Calculated properties

| crystal | symmetry | method | remark | net magnetization [Bohr magnetons per atom] |
|---|---|---|---|---|
| Mn2InTiTe5 | P3m1 | r²SCAN+rVV10 | - | 0.00 |
| Er2Al3N5 | R-3m | r2SCAN meta-GGA | 4f moments left out | 0.00 |
| AuInMoS4 | P-1 | r²SCAN+rVV10 | - | 0.00 |
| FeGaGe2 | R-3m | r2SCAN meta-GGA | the magnetic order is undecided | 0.61 |
| ZnB4Sb3 | Cmcm | r²SCAN+rVV10 | - | 0.00 |
| K3Na2Hf3Ti4Te14 | P-3m1 | r2SCAN meta-GGA | the magnetic order is undecided | 0.00 |
| Pt2Cr3Te4 | P3m1 | r2SCAN meta-GGA | the magnetic order is undecided | 0.44 |
| SrTiF6 | R-3m | r2SCAN meta-GGA | - | 0.00 |